First-principles data

Q: What does HSE06 give for a slab model of the (110) surface of intermetallic WRu3Al2 (about 8 Å thick ({110} on the underlying cubic axes), with Cu for the outermost Al)?
A: The workfunction is 4.82 eV.

Q: What does r²SCAN give for a (10-11) film of Mg8Ag6Sn (about 13 Å thick (on the ordered crystal's own axes), with Zn for the outermost Ag)?
A: The workfunction is 3.99 eV.

Task: estimate the PBEsol result for the (10-10) surface of Fe3Al2Ge [P63/mmc] (12.6 Å film).
Answer: workfunction 4.47 eV

Q: What does BEEF-vdW give for a (110)-oriented surface of orthorhombic platinum germanide (PtGe2) [Pnnm] (16.9 Å film)?
A: The workfunction is 4.50 eV.